Calculated properties

Crystal & Space group & System & Functional & Result \\
\hline
NiCu$_3$ (100) surface & Pm$\bar{3}$m & top layer NiCu, then 2 Cu and, on the other side, top layer 2 Cu, then NiCu & DFT (r2SCAN) & mean surface energy 1.99 J/m²; mean tensile surface stress averaged over directions 2.1 N/m \\
Ta5Nb4Fe & P4/mmm & (001) surface, ending in Nb over Ta, Nb, Ta, Nb, Ta and Fe and, on the other side, ending in Ta over Nb, Ta and Fe & DFT (r2SCAN) & mean surface energy 2.57 J/m²; mean tensile surface stress averaged over directions 0.8 N/m \\
SrMg$_2$InGe (101) surface & I4mm & top layer half a layer of Sr, then Mg & DFT (r2SCAN) & mean surface energy 0.84 J/m²; mean tensile surface stress averaged over directions 0.3 N/m \\
Mn3Sn2Ge & P6/mmm & (10-11) surface, ending in 2 Mn over Sn and, on the other side, ending in Sn over MnGe & DFT (r2SCAN) & mean surface energy 1.16 J/m²; mean tensile surface stress averaged over directions 0.1 N/m \\
Y2Ni2Au & Cmmm & (010) surface, ending in Au over Y and, on the other side, ending in Y over Ni & DFT (r2SCAN) & mean surface energy 1.22 J/m²; mean tensile surface stress averaged over directions 0.2 N/m \\
MnBe$_2$ (10$\bar{1}$0) surface & P6$_3$/mmc & top layer 2 Be, then 2 Be and 2 Be and, on the other side, top layer Mn$_2$Be, then Mn$_2$Be & DFT (r2SCAN) & mean surface energy 2.71 J/m²; mean tensile surface stress averaged over directions 0.3 N/m \\
C$_{24}$H$_{22}$Na$_2$O$_{12}$P$_4$ (010) surface & P$\bar{1}$ & top layer O (out of CO), then H and, on the other side, top layer O, then H, H, C (out of CO) and O & r²SCAN+rVV10 & mean surface energy 0.36 J/m²; filled surface states above valence top 0.34 eV; mean tensile surface stress averaged over directions 0.5 N/m \\
SrMg$_4$Ag$_2$ (110) surface & P4$_2$/mnm & top layer half a layer of Mg, then Mg$_2$Ag and, on the other side, top layer half a layer of Mg, then Sr$_2$Ag$_2$ & DFT (r2SCAN) & mean surface energy 0.84 J/m²; mean tensile surface stress averaged over directions 0.5 N/m \\
SrAuZn$_2$Al (011) surface & Imm2 & top layer half a layer of Sr, then Al and, on the other side, top layer half a layer of Sr, then Zn & DFT (r2SCAN) & mean surface energy 1.05 J/m²; mean tensile surface stress averaged over directions 0.2 N/m \\
Li2PtIn & F-43m & (111) surface, ending in half a plane of Li over In and, on the other side, ending in half a plane of Li over Li and Pt & DFT (r2SCAN) & mean surface energy 0.94 J/m²; mean tensile surface stress averaged over directions 1.0 N/m \\
TaTeO5 & P1 & (112) surface, ending in O over O and 2 O and, on the other side, ending in O over O and Te & DFT (r2SCAN) & mean surface energy 0.57 J/m²; mean tensile surface stress averaged over directions 0.6 N/m \\
Sr$_3$MnSn$_2$O$_9$ (10$\bar{1}$0) surface & P$\bar{3}$m1 & top layer half a layer of O, then SrMnO and, on the other side, top layer half a layer of O, then SrSnO, 2 O and SrSnO & r²SCAN+U & mean surface energy 1.32 J/m²; filled surface states above valence top 0.50 eV; mean tensile surface stress averaged over directions 0.7 N/m \\
Ti2Fe2RhIrAl2 & P-4m2 & (101) surface, ending in 2 Ti over RhIr and, on the other side, ending in 2 Fe over 2 Al & DFT (r2SCAN) & mean surface energy 3.20 J/m²; mean tensile surface stress averaged over directions 0.6 N/m \\
HfMoP & P-62m & (11-20) surface, ending in half a plane of Mo over Mo and, on the other side, ending in half a plane of Mo over 3 P & DFT (r2SCAN) & mean surface energy 2.65 J/m²; mean tensile surface stress averaged over directions 2.2 N/m \\
MoB-type WB (101) surface & - & top layer B, then B and, on the other side, top layer W, then B & DFT (r2SCAN) & mean surface energy 3.68 J/m²; mean tensile surface stress averaged over directions 4.3 N/m \\
BaPr2MnS5 & I4/mcm & (001) surface, ending in half a plane of S over BaMn and, on the other side, ending in half a plane of S over Pr2S & DFT (r2SCAN) & mean surface energy 0.79 J/m²; mean tensile surface stress averaged over directions -0.1 N/m \\
Nb$_9$Ni$_4$Ge (101) surface & I4/mcm & top layer half a layer of Ni, then half a layer of Nb and Ni and, on the other side, top layer half a layer of Nb, then half a layer of Ni, 2 Nb, Ni, Nb, Nb, NbGe, Nb, Nb, Ni, 2 Nb, 2 Ni, 2 Nb and Ni & DFT (r2SCAN) & mean surface energy 2.53 J/m²; mean tensile surface stress averaged over directions 2.3 N/m \\
Zr3Zn3C & Fd-3m & (111) surface, ending in 3 Zr over ZnC3 and, on the other side, ending in 3 Zn over 3 Zr & DFT (r2SCAN) & mean surface energy 1.84 J/m²; mean tensile surface stress averaged over directions 2.2 N/m \\
Ge$_3$N$_4$ (100) surface & I$\bar{4}$3d & top layer half a layer of N, then 2 Ge and, on the other side, top layer half a layer of N, then Ge & DFT (r2SCAN) & mean surface energy 2.17 J/m²; filled surface states above valence top 0.33 eV; empty surface states below conduction bottom 0.51 eV; mean tensile surface stress averaged over directions -0.7 N/m \\
HgIn4P4S & R3m & (01-120) surface, ending in In4P4S over Hg and, on the other side, ending in Hg over In4P4S & r²SCAN+rVV10 & mean surface energy 0.77 J/m²; mean tensile surface stress averaged over directions 0.5 N/m \\
Zr$_2$Pd$_2$GaBi (001) surface & I$\bar{4}$2d & top layer 2 Pd, then Zr and, on the other side, top layer Zr, then GaBi & DFT (r2SCAN) & mean surface energy 1.66 J/m²; mean tensile surface stress averaged over directions 2.3 N/m \\
Ta$_2$CN (001) surface & P4/mmm & top layer TaN, then TaC and, on the other side, top layer TaC, then TaN & DFT (r2SCAN) & mean surface energy 1.48 J/m²; mean tensile surface stress averaged over directions 5.1 N/m \\
L12 Pt3Ag & Pm-3m & (100) surface, ending in PtAg over 2 Pt and, on the other side, ending in 2 Pt over PtAg & DFT (r2SCAN) & mean surface energy 1.82 J/m²; mean tensile surface stress averaged over directions 2.8 N/m \\
LaFeRhGe$_2$ (103) surface & I$\bar{4}$m2 & top layer half a layer of Fe, then Ge and, on the other side, top layer half a layer of Fe, then Rh & DFT (r2SCAN) & mean surface energy 1.23 J/m²; mean tensile surface stress averaged over directions 0.8 N/m \\
ZnS (10$\bar{1}$0) surface & P6$_3$mc & top layer Zn$_6$S$_6$, then Zn$_7$S$_7$ and, on the other side, top layer Zn$_7$S$_7$, then Zn$_7$S$_7$ & DFT (r2SCAN) & mean surface energy 0.90 J/m²; filled surface states above valence top 2.16 eV; mean tensile surface stress averaged over directions -0.2 N/m \\
TiNbGaC (10$\bar{1}$1) surface & P$\bar{6}$m2 & top layer half a layer of C, then Ga and Nb and, on the other side, top layer half a layer of C, then Ga and Ti & DFT (r2SCAN) & mean surface energy 2.33 J/m²; mean tensile surface stress averaged over directions 1.4 N/m \\
Hf3Si2 & P4/mbm & (110) surface, ending in half a plane of Si over Hf and, on the other side, ending in half a plane of Si over Hf2Si2 & DFT (r2SCAN) & mean surface energy 2.33 J/m²; mean tensile surface stress averaged over directions 2.1 N/m \\
chalcopyrite ZnSnP$_2$ (101) surface & - & top layer half a layer of Zn, then P & DFT (r2SCAN) & mean surface energy 0.94 J/m²; mean tensile surface stress averaged over directions 0.9 N/m \\
LaCoC$_2$ (001) surface & Cc & top layer La, then C and, on the other side, top layer Co, then C & DFT (r2SCAN) & mean surface energy 2.05 J/m²; mean tensile surface stress averaged over directions 1.0 N/m \\
YbAgSi (11$\bar{2}$1) surface & P$\bar{6}$2m & top layer AgSi, then Yb and, on the other side, top layer 2 Si, then 2 Yb & DFT (r2SCAN) & mean surface energy 1.16 J/m²; mean tensile surface stress averaged over directions 0.7 N/m \\
La$_2$NiGa$_{12}$ (100) surface & P4/nbm & top layer 2 Ga, then 4 Ga and, on the other side, top layer La$_2$NiGa$_4$, then 2 Ga & DFT (r2SCAN) & mean surface energy 1.01 J/m²; mean tensile surface stress averaged over directions 0.0 N/m \\
CaLaSb$_4$ (110) surface & Cmmm & top layer CaSb$_2$, then LaSb$_2$ and, on the other side, top layer LaSb$_2$, then CaSb$_2$ & r²SCAN+rVV10 & mean surface energy 0.58 J/m²; mean tensile surface stress averaged over directions 0.9 N/m \\